First-principles data

With DFT-PBE, we obtain for GaBSb2 [P-4m2, tetragonal] a lowest optical phonon frequency at Γ (imaginary shown as negative) of 70.51 cm^-1. With DFT-PBE, we obtain for AgDyO2 [I41/amd] a volume per atom of 14.8 Å^3/atom. Calculations on TiWN [P31m, trigonal] (-2.4% isotropic strain within the (0001) plane) with DFT-PBE yield a calculated band-gap energy of 0.00 eV. Calculations on Ac3In [P6_3/mmc, hexagonal] with DFT-r2SCAN yield a calculated band-gap energy of 0.00 eV.